DFT results

Formula & Space group & Functional & Result \\
\hline
Zn$_2$Rh$_3$Si$_2$ & #166 & r²SCAN & ρ × λ (worst axis) 20.2 ×10⁻¹⁶ Ω m² \\
RhPt3Sn & Cmcm & r²SCAN & Rh 4d PDOS at E$_F$ (states/eV/Rh atom) 1.27; Pt 5d PDOS at E$_F$ (states/eV/Pt atom) 0.69; Sn 5s PDOS at E$_F$ (states/eV/Sn atom) 0.052; Sn 5p PDOS at E$_F$ (states/eV/Sn atom) 0.16 \\
FeSn$_3$P$_6$O$_{24}$ & #146 & r2SCAN+U & cell volume per atom 13.9 Å³/atom \\
SrPdPtIn & R3m & r²SCAN & strontium electric field gradient (V$_{zz}$) -7.70 ×10²¹ V/m²; electric field gradient asymmetry η at the strontium nucleus 0.00; magnitude of C$_Q$(Sr) 56.8 MHz; highest zero-field quadrupole resonance frequency of the Sr nuclei 9.46 MHz; palladium electric field gradient (V$_{zz}$) 8.15 ×10²¹ V/m²; electric field gradient asymmetry η at the palladium nucleus 0.00 \\
Ag3ZrCl2F6 & C2/m & HSE06 & calculated band-gap energy 0.00 eV \\
Fe$_2$AgI$_6$Cl$_2$ & #147 & r2SCAN+U+rVV10 & ρ × λ (worst axis) 307 ×10⁻¹⁶ Ω m²; transport spin polarization 100 % \\
LiMn(SO4)(OH) & P21/c & r2SCAN+U & elastic stiffness constant C$_{44}$ 35.1 GPa; elastic stiffness constant C$_{55}$ 36.1 GPa; elastic stiffness constant C$_{66}$ 26.9 GPa; elastic stiffness constant C$_{15}$ 21.4 GPa; elastic stiffness constant C$_{25}$ 9.9 GPa; elastic stiffness constant C$_{35}$ 8.6 GPa \\
Ga$_3$CuLa$_2$ & #187 & r²SCAN & reflectance at 450 nm 42 %; reflectance at 550 nm 47 %; reflectance at 633 nm 50 %; reflectance at 650 nm 52 % \\
C$_{20}$H$_{32}$O$_2$Si$_4$ & #2 & r2SCAN+rVV10 & electron effective mass m* 18.00 m₀ \\
Au$_5$Mg$_4$Y & #123 & r²SCAN & ε$_2$^inter(3 eV) 4.7; ε$_2$^inter(5 eV) 4.1 \\
silver neptunyl(V) selenite & #2 & r²SCAN & electron effective mass for density of states calculations 12 m₀; effective density of states at the conduction band edge at 300 K 1e+21 cm^-3; energy separation to the next conduction band of the same spin 0.00 eV; energy of the opposite-spin conduction band minimum above the CBM 0.29 eV; density of states effective mass of holes 13 m₀; effective density of states for holes at T = 300 K 1.2e+21 cm^-3 \\
Rh$_5$WTi$_6$ & #65 & r²SCAN & average interband ε₂ between 800 and 2500 nm 31 \\